DFT results

Formula  Symmetry  Case  Method  Remark  Result
AlCl3 adsorbed on β-Si3N4(0001) with 6.0 OH and 6.0 NH per nm²  -  coverage 0.67 per nm², intact  r²SCAN+rVV10  not checked against measurements; counts from the monomer, though the vapour can be largely dimers; the surface is metastable, as it has a lower form; a bond of the surface opens  E<sub>ads</sub> (negative for stable adsorption) -2.22 eV
NH adsorbed on hydroxylated α-quartz SiO<sub>2</sub>(0001) with 9.7 geminal OH groups per nm²  -  coverage 0.70 per nm², reacted: NOH2 (with OH from the surface, on Si)  rev-vdW-DF2//r²SCAN+rVV10  the same calculation in r2SCAN+rVV10 missed its lab check; other products may be lower  adsorption energy of the reacted state relative to the gas-phase molecule (negative if exothermic) -1.61 eV
N on O's site in amorphous InGaZnO4 of low density (5.53 g/cm³)  -  at an O site originally bonded to Ga at 1.90 Å, Zn at 2.02 Å, In at 2.11 Å, Zn at 2.12 Å  DFT-HSE06  a learned potential made the glass; not checked against measurements, and a related check on crystals missed; one site in one model  reaction energy for filling the oxygen vacancy with ½N<sub>2</sub> (charge state 0 → -1, Fermi level at the CBM, negative if favorable) 0.31 eV; reaction energy for filling the oxygen vacancy with ½N<sub>2</sub> (charge state +2 → -1, Fermi level at the CBM, negative if favorable) 0.42 eV
sapphire (aluminium oxide)  -  O–Ga defect pair (O<sub>i</sub>–Ga<sub>Al</sub>), in the q = 0 charge state  DFT-r2SCAN  such values missed their lab check  defect-induced change in the 1s binding energy of one oxygen atom 1.2 Å from the center of the defect (initial-state model, relative to the perfect crystal) 1.52 eV; defect-induced change in the 1s binding energy of one oxygen atom 1.3 Å from the center of the defect (initial-state model, relative to the perfect crystal) 1.56 eV; defect-induced change in the 1s binding energy of one oxygen atom 1.9 Å from the center of the defect (initial-state model, relative to the perfect crystal) 0.01 eV; defect-induced change in the 1s binding energy of one oxygen atom 2.0 Å from the center of the defect (initial-state model, relative to the perfect crystal) 0.44 eV; defect-induced change in the 1s binding energy of one oxygen atom 2.2 Å from the center of the defect (initial-state model, relative to the perfect crystal) 0.11 eV; defect-induced change in the 1s binding energy of one oxygen atom 2.6 Å from the center of the defect (initial-state model, relative to the perfect crystal) 0.10 eV
Mo(OH)Cl4 adsorbed on Mo(321)  -  -  rev-vdW-DF2  some starts fell apart, so it may be short-lived  net Bader charge of the adsorbate -1.79 e; adsorbate-induced work function change, one adsorbate per 1.11 nm² 0.63 eV; largest harmonic frequency of the adsorbed species 3364 cm^-1
hexagonal ruthenium metal  #194  Ni replacing Ru at the 1/3⟨11-20⟩(0001) edge dislocation, b = 1/3⟨11-20⟩, line direction ⟨1-100⟩, slip plane (0001), one defect per 9.3 Å of dislocation line  DFT-PBEsol  -  nearest-neighbor distance of Ni at the dislocation core 2.45 angstrom; Löwdin atomic charge of Ni at the dislocation core 0.42 e; core-centre distance of the minimum-energy site 1.5 angstrom; excess Voronoi volume of its most stable site in the clean dislocation core -2.6 %
aqueous 1:1 reaction between [Ge(OH)<sub>6</sub>]²⁻ and neutral C<sub>2</sub>H<sub>2</sub>O<sub>4</sub> yielding [Ge(C<sub>2</sub>O<sub>4</sub>)(OH)<sub>4</sub>]²⁻ with loss of 2 H<sub>2</sub>O  -  ligand, in any protonation state: oxalate  ωB97M-V/C-PCM//B3LYP-D4 with no outer waters  not checked against measurements, and ωB97M-V/SMD's mean absolute error on binding constants is 8.1 log units  log K value for the reaction at 25 °C 30.1
Ti–Lu pair (neutral atoms, isolated)  -  lowest electronic state found, head-on collision, vs. center-of-mass energy  scalar-relativistic CCSD(T)  not checked against measurements  distance of closest approach r<sub>0</sub> at E = 10 eV 1.560 angstrom; distance of closest approach r<sub>0</sub> at E = 30 eV 1.324 angstrom
amorphous Ga2O3  -  O atom (bonded to 3 Ga; 2.42 Å from the defect) at interstitial H (charge +1; as a hydroxyl; nearest metals Ga at 2.5 Å, Ga at 2.6 Å, Ga at 2.9 Å, Ga at 3.0 Å and Ga at 3.3 Å)  LAK on r²SCAN geometries  such values missed their lab check; a learned potential made the glass  oxygen-17 quadrupolar coupling C_Q 4.86 MHz
surface reaction SiCl(ads) → Cl(ads) + Si(ads) on Rh(211)  -  -  r²SCAN+rVV10//rev-vdW-DF2  the same calculation in rev-vdW-DF2 missed its lab check; the slab's lower magnetic state isn't used  E<sub>a</sub> from the adsorbed reactant 0.52 eV
Si(001)-(2×1) with SB steps lacking rebonded edge atoms and H passivation away from the reaction site  -  reaction SiCl4(g) → SiCl3* + Cl* (dissociative adsorption) at two neighbouring atoms of a step's edge (bare Si and bare Si), slab model with a 4.73 nm² lateral cell  RPBE//r²SCAN+rVV10  r2SCAN+rVV10 missed its lab check on barriers; a spin crossing wasn't calculated  activation energy from the adsorbed state 1.14 eV; apparent activation energy (TS relative to the separated reactants) 1.39 eV; activation energy for the back reaction 2.37 eV; overall energy barrier (largest rise from any state to a later one) 1.39 eV
Ti-site co-substituted BaTiO<sub>3</sub> perovskite (1 Y + 1 Ta, 8-f.u. cell)  -  minimum-energy configuration among those sampled, fully optimized, Cm symmetry, a ≤ b ≤ c in pseudocubic notation  r²SCAN+rVV10  not checked against measurements; includes local shifts around the defects  polar displacement parallel to a averaged over titanium sites 0.092 angstrom; polar displacement parallel to b averaged over titanium sites 0.092 angstrom; average c-axis polar displacement of titanium atoms 0.191 angstrom
tetragonal (P42/nmc) ZrO2 with Ge on 6.25% of the cation sites  -  clamped to the polar phase's (001) plane at +1% biaxial strain, in its own lowest orientation, one quasi-random Zr30Ge2O64 cell  r²SCAN+rVV10  this method missed its lab check; the tetragonal cell is distorted, and is tetragonal only on average  mean static dielectric constant at fixed strain 34.0; static permittivity normal to the film at fixed strain, with its fourfold axis in the film's plane 40.4; lowest principal static κ at fixed strain 18.7; second-largest principal static permittivity at constant strain 36.6; largest principal low-frequency dielectric constant, clamped (fixed strain) 46.6
amorphous HfO<sub>2</sub> surface with an OH density of 6.7 nm⁻²  -  tetrakis(dimethylamido)titanium adsorbed, 1.19 nm² of surface per supercell  transition-state theory on optB88-vdW//r²SCAN+rVV10  not checked against measurements; includes a rearrangement of the surface; one patch of a glass that a learned potential made  Arrhenius activation energy of molecular desorption at 250 °C 1.58 eV; log10(k<sub>des</sub>/s⁻¹) for molecular desorption at 150 °C 3.7; log10(k<sub>des</sub>/s⁻¹) for molecular desorption at 250 °C 7.3; log10(k<sub>des</sub>/s⁻¹) for molecular desorption at 350 °C 9.7; log10(k<sub>des</sub>/s⁻¹) for molecular desorption at 450 °C 11.5
dissociation of adsorbed cyclo[CH<sub>2</sub>CH<sub>2</sub>CH<sub>2</sub>CH<sub>2</sub>CH<sub>2</sub>CH<sub>2</sub>CH<sub>2</sub>CH] into cyclo[CH<sub>2</sub>CH<sub>2</sub>CH<sub>2</sub>CH<sub>2</sub>CH<sub>2</sub>CH<sub>2</sub>CHCH]* and H* on Al/Ir-terminated IrAl(110)  -  -  harmonic transition-state theory on r²SCAN+rVV10//rev-vdW-DF2  the same calculation in rev-vdW-DF2 missed its lab check on barriers  log₁₀ of the forward rate constant k<sub>f</sub> (s⁻¹) at 200 °C 8.6; log₁₀ of the forward rate constant k<sub>f</sub> (s⁻¹) at 300 °C 9.4; log₁₀ of the forward rate constant k<sub>f</sub> (s⁻¹) at 400 °C 10.0; log10 k<sub>b</sub> (s⁻¹ per site, unit coverages) at 300 °C 0.2
one titanium atom incorporated on the silicon sublattice of ScSi at 0.4 Å below the scandium-terminated (010) face  -  axes c < a < b  rev-vdW-DF2  magnetic, but relaxed without spin  height of Ti relative to the top atomic plane of the clean surface 0.05 angstrom; Δr(Ti) relative to the lattice site 0.45 angstrom; closest titanium–silicon contact distance 2.63 angstrom; closest titanium–scandium contact distance 2.77 angstrom; QTAIM charge of Ti -0.14 e; largest host-lattice atomic displacement u<sub>max</sub> 0.17 angstrom
SiH<sub>2</sub>N(CH<sub>3</sub>)<sub>2</sub>* decomposition to N(CH<sub>3</sub>)<sub>2</sub>* and SiH<sub>2</sub>* over the Si-terminated (210) facet of TiSi (lattice parameters ordered b < c < a)  -  -  optB88-vdW//rev-vdW-DF2  the same calculation in rev-vdW-DF2 missed its lab check  E<sub>a</sub> from the adsorbed reactant 0.81 eV
tetragonal Zr<sub>2</sub>Ag  #139  structure optimized with r2SCAN  LAK  -  Fermi velocity averaged over the Fermi surface 5.21 ×10⁵ m/s
wurtzite gallium(III) nitride  #186  Ga-site Sr (Sr<sub>Ga</sub>), most favourable atomic arrangement for each defect charge  DFT-HSE06  not checked against measurements  ΔE<sub>f</sub> (q = +1, E<sub>F</sub> = E<sub>VBM</sub>) at a hydrostatic volume change ΔV/V<sub>0</sub> = -1.5% 304 meV; ΔE<sub>f</sub> (q = +1, E<sub>F</sub> = E<sub>VBM</sub>) at a hydrostatic volume change ΔV/V<sub>0</sub> = +1.5% -299 meV; change in defect formation energy at -2% biaxial strain in the (001) plane for charge state +1, with the Fermi level at the VBM 695 meV; change in defect formation energy at +2% biaxial strain in the (001) plane for charge state +1, with the Fermi level at the VBM -583 meV; ΔE<sub>form</sub> (-1% strain, uniaxial stress ∥ [100], q = +1, E<sub>F</sub> at VBM, most stable orientation) 152 meV; ΔE<sub>form</sub> (+1% strain, uniaxial stress ∥ [100], q = +1, E<sub>F</sub> at VBM, most stable orientation) -91 meV
Cu(CF3C(O)CC(CF3)O)(vtms) adsorbed on Cu(111)  -  vtms: vinyltrimethylsilane, SiC5H12  optB88-vdW//rev-vdW-DF2  the same calculation in rev-vdW-DF2 missed its lab check; some starts fell apart, so it may be short-lived  formation energy (against Cu(s), CH4(g), SiH4(g), H2O(g), HF(g) and H2(g)) 11.74 eV
Sr-substituted m-phase ZrO<sub>2</sub> (P21/c) with a Sr cation fraction of 3.12% and a compensating O-vacancy fraction of 1.56%  -  on a (001) polar-phase template at -1% epitaxial strain, in its own energetically favored orientation, one Zr<sub>31</sub>SrO<sub>63</sub> quasirandom configuration  DFT-r2SCAN  not checked against measurements  mean static dielectric constant at fixed strain 19.7; out-of-plane static dielectric constant (constant strain, long axis parallel to the film normal, twofold axis perpendicular to it) 16.8; mean electronic dielectric constant 4.82; lowest principal static κ at fixed strain 16.4; second-largest principal static permittivity at constant strain 21.2; largest principal low-frequency dielectric constant, clamped (fixed strain) 21.5
hexagonal silicon carbide  #186  (0001) 4SSF(4,4), 4H polytype, Zhdanov symbol read in the direction of the Si-terminated face  PBEsol on r²SCAN geometries  not checked against measurements  fault energy per unit area 15.8 mJ/m²
an adlayer of CN on Mo/Si-terminated tetragonal MoSi2(110)  -  1.25 nm² cell  rev-vdW-DF2  not checked against measurements; the surface itself rearranges  mean energy of formation per adspecies at a surface density of 11.2 nm⁻², relative to CH<sub>4</sub>(g), NH<sub>3</sub>(g) and H<sub>2</sub>(g) 3.05 eV; mean energy of formation per adspecies at a surface density of 12.0 nm⁻², relative to CH<sub>4</sub>(g), NH<sub>3</sub>(g) and H<sub>2</sub>(g) 3.18 eV; mean energy of formation per adspecies at a surface density of 12.8 nm⁻², relative to CH<sub>4</sub>(g), NH<sub>3</sub>(g) and H<sub>2</sub>(g) 3.27 eV
GaAs(110), with one OH on each top Ga and one H on each top As  -  etch step *Ga + *AsH + HF(g) + HF(g) → *Ga-F + *AsH-H + HF(g) (HF splitting its H-F bond over Ga and AsH, with a second HF as the proton's relay), periodic surface cell, 1.35 nm² in area  HSE06-D3(BJ)//r²SCAN+rVV10  not checked against measurements; a better way to the gas may need less; the surface is metastable, as it has a lower form  product desorption energy 0.54 eV